Simulation summary

Within TM, Sc₂CdO₄ [R3m] is found to have a ΔEf of -2.78 eV atom⁻¹.